Simulation summary

R-3m RbErS2(0001) on P42/nmc HfO2(101) by r2SCAN+rVV10 → work of separation W_sep 0.185 J/m2, minimum interfacial distance 3.11 Å, interface dipole -0.446 eV
P63/mmc AuSn(0001) on I-42d AgGaTe2(101) by r2SCAN+rVV10 (remark: this method failed a lab check: work of separation) → work of separation W_sep 0.758 J/m2
cubic ZrOS(100) on top of rhombohedral RbLuO₂(0001), lattice match 2 by r2SCAN+rVV10 → work of separation W_sep 0.366 J/m2, minimum interfacial distance 2.92 Å, interface dipole 2.58 eV
cubic Laves phase YRh₂(110) on top of hexagonal WC(10-10) by r2SCAN+rVV10 → work of separation W_sep 4.06 J/m2, minimum interfacial distance 1.99 Å, contact potential difference -1.22 eV
bct In(110) on top of CsCl-type TbMg(110), lattice match 4 by r2SCAN+rVV10 → work of separation W_sep 2.04 J/m2, minimum interfacial distance 2.99 Å, contact potential difference 0.418 eV
Fm-3m CaF2(111) on P-3m1 La2O3(0001) by r2SCAN+rVV10 → work of separation W_sep 1.46 J/m2, minimum interfacial distance 2.43 Å, interface dipole 0.601 eV
Nowotny–Juza LiZnP(110) on top of tetragonal SnO₂(100) by r2SCAN+rVV10 → work of separation W_sep 1.05 J/m2, minimum interfacial distance 1.68 Å, interface dipole -1.80 eV
cubic YZn(100) on top of orthorhombic Mo₂C(111) by r2SCAN+rVV10 → work of separation W_sep 3.74 J/m2, minimum interfacial distance 2.05 Å, contact potential difference 0.245 eV
Fm-3m Cu(100) on Pnma Ca2Sn(100), fit 4 by r2SCAN+rVV10 (remark: this method failed a lab check: work of separation) → work of separation W_sep 1.60 J/m2
Cmcm CrB(010) on Fm-3m GeTe(100) by r2SCAN+rVV10 (remark: this method failed a lab check: work of separation) → work of separation W_sep 2.23 J/m2
tetragonal TaMoN(001) on top of cubic NbC(100) by r2SCAN+rVV10 → work of separation W_sep 3.73 J/m2, minimum interfacial distance 2.22 Å, contact potential difference -0.841 eV
marcasite-type NiSb₂(110) on top of orthorhombic CaZrO₃(001) by r2SCAN+rVV10 (remark: this method failed a lab check: work of separation) → work of separation W_sep 0.795 J/m2
tetragonal Fe₂B(001) on top of tetragonal XeIF₇(001) by r2SCAN+rVV10 (remark: this method failed a lab check: work of separation) → work of separation W_sep 3.71 J/m2
α-CaF₂(111) on top of β-TeO₃(10-11) by r2SCAN+rVV10 → work of separation W_sep 1.04 J/m2, minimum interfacial distance 1.92 Å, interface dipole -1.62 eV
cubic AlAs(110) on top of cubic BaSnO₃(100), lattice match 2 by r2SCAN+rVV10 → work of separation W_sep 1.56 J/m2, minimum interfacial distance 1.79 Å, interface dipole 1.42 eV
cubic ZrN(100) on top of orthorhombic Ag₃Sn(001) by r2SCAN+rVV10 → work of separation W_sep 1.50 J/m2, minimum interfacial distance 2.99 Å, contact potential difference -2.24 eV
tetragonal Sn(100) on top of orthorhombic ZrPtGe(001), lattice match 3 by r2SCAN+rVV10 → work of separation W_sep 2.22 J/m2, minimum interfacial distance 2.61 Å, contact potential difference -0.529 eV
I41/a SrMoO4(001) on Pm-3m LaAlO3(100) by r2SCAN+rVV10 → work of separation W_sep 1.48 J/m2, minimum interfacial distance 1.85 Å, interface dipole -0.723 eV
hexagonal La₁₀Si₈O₃(10-10) on top of tetragonal BaTiO₃(210) by r2SCAN+rVV10 (remark: this method failed a lab check: work of separation) → work of separation W_sep 1.61 J/m2
tetragonal BaSrTi₂O₆(110) [perovskite (100)] on top of cubic Si(110), lattice match 3 by r2SCAN+rVV10 → work of separation W_sep 1.34 J/m2, minimum interfacial distance 1.65 Å, interface dipole -0.984 eV
3C-Ag(110) on top of half-Heusler NbFeSb(110) by r2SCAN+rVV10 (remark: this method failed a lab check: work of separation) → work of separation W_sep 2.41 J/m2
P-3m1 Nd2O2S(01-11) on P42/mnm SnO2(100) by r2SCAN+rVV10 → work of separation W_sep 0.957 J/m2, minimum interfacial distance 2.03 Å, interface dipole -1.18 eV
tetragonal CdZnTe₂(100) [zincblende (110)] on top of orthorhombic Zn₂SnO₄(100) [spinel (110)] by r2SCAN+rVV10 → work of separation W_sep 0.889 J/m2, minimum interfacial distance 1.94 Å, interface dipole 0.230 eV
polar orthorhombic hafnia-structured ZrO₂(210)/NiAl(110) interface by r2SCAN+rVV10 (remark: this method failed a lab check: a work of adhesion's change between two substrates) → work of separation W_sep 1.15 J/m2, W_adh (upper limit 2 × metal surface energy) 1.15 J/m2, θc 115 °
antiferroelectric PbZrO₃(001) on top of orthorhombic perovskite BaTiO₃(010) by r2SCAN+rVV10 → work of separation W_sep 1.21 J/m2, minimum interfacial distance 2.10 Å, interface dipole 0.837 eV
cubic TaN(100) on top of 3C-Ag(100) by r2SCAN+rVV10 → work of separation W_sep 1.59 J/m2, minimum interfacial distance 2.53 Å, contact potential difference -1.22 eV
Cmcm Hf3AlN(001) on F-43m CdS(110) by r2SCAN+rVV10 (remark: this method failed a lab check: work of separation) → work of separation W_sep 2.17 J/m2
P213 OsSi(100) on R-3m AgScO2(01-12) by r2SCAN+rVV10 → work of separation W_sep 1.94 J/m2, minimum interfacial distance 1.75 Å, interface dipole 0.933 eV
hexagonal Mg(0001) on top of GaSe(0001) (P6₃/mmc) by r2SCAN+rVV10 (remark: this method failed a lab check: work of separation) → work of separation W_sep 0.237 J/m2
cubic GaN(110) on top of orthorhombic GeSe(100) by r2SCAN+rVV10 → work of separation W_sep 1.01 J/m2, minimum interfacial distance 2.07 Å, interface dipole 0.118 eV
orthorhombic Ag₂GeO₃(001) on top of rhombohedral MgCO₃(10-14) by r2SCAN+rVV10 → work of separation W_sep 1.04 J/m2, minimum interfacial distance 1.97 Å, interface dipole 0.497 eV
orthorhombic OsAs₂(010) on top of rhombohedral Al₂O₃(11-23), lattice match 2 by r2SCAN+rVV10 → work of separation W_sep 0.821 J/m2, minimum interfacial distance 1.95 Å, interface dipole 0.361 eV